## In5Ga3P6As2 in Pm, neutral Ga-on-In antisite (site 2 of 5), 32-atom cell, from the pure elements
r2SCAN+D3(BJ) results
defect formation energy: -0.1 eV